According to rVV10, ZnSbI [Cmcm, no. 63] has a lowest zone-center optical phonon frequency (negative if imaginary) of 16.13 cm-1.
According to GGA-PBEsol, Ta2MnFe [Fm-3m, no. 225] has a lowest zone-center optical phonon frequency (negative if imaginary) of 170.1 cm-1.
According to SevenNet-0 (machine-learned potential), Sc3RhAl3Sn2 [P-62m, no. 189] has a lowest zone-center optical phonon frequency (negative if imaginary) of 76.06 cm-1.
According to Stillinger-Weber (force field), Cd6SSe4Te [C2, no. 5] has a lowest zone-center optical phonon frequency (negative if imaginary) of 80.84 cm-1.
At the GGA-PBEsol level, Mn2Fe5 [P-1, no. 2] shows a lowest zone-center optical phonon frequency (negative if imaginary) of 176.2 cm-1.
According to GGA-PBEsol, CrMnCoSi [F-43m] (remark: doubtful) has a lowest zone-center optical phonon frequency (negative if imaginary) of 254.0 cm-1.
At the PET-OMat-S (machine-learned potential) level, Mg3Se2Te [Cc, no. 9] shows a lowest zone-center optical phonon frequency (negative if imaginary) of 44.36 cm-1.
According to GGA-PBEsol, ScTi2PtN [I4/mcm, no. 140] has a lowest zone-center optical phonon frequency (negative if imaginary) of 70.04 cm-1.
At the GGA-PBEsol level, NiCuAl2 [R3m, no. 160] shows a lowest zone-center optical phonon frequency (negative if imaginary) of 101.7 cm-1.
According to r²SCAN, Mn2Rh3Sb [P-3m1, no. 164] has a lowest zone-center optical phonon frequency (negative if imaginary) of 134.5 cm-1.
At the GGA-PBEsol level, ScAgSnS3 [Cmcm, no. 63] shows a lowest zone-center optical phonon frequency (negative if imaginary) of -25.33 cm-1.
At the rigid-ion Morse (force field) level, Ca4ZnO5 [I4, no. 79] shows a lowest zone-center optical phonon frequency (negative if imaginary) of 108.1 cm-1.
At the r²SCAN level, W2MoGe3Si3 [I4mm, no. 107] shows a lowest zone-center optical phonon frequency (negative if imaginary) of 102.8 cm-1.
At the MACE-MPA-0 (machine-learned potential) level, HgZnSeTe [Pmn2_1, no. 31] shows a lowest zone-center optical phonon frequency (negative if imaginary) of 23.44 cm-1.
According to GGA-PBEsol, Zr3N2 [R3m, no. 160] has a lowest zone-center optical phonon frequency (negative if imaginary) of 84.65 cm-1.
At the PET-OMat-S (machine-learned potential) level, MgPb2S2Se [P3m1, no. 156] shows a lowest zone-center optical phonon frequency (negative if imaginary) of 43.95 cm-1.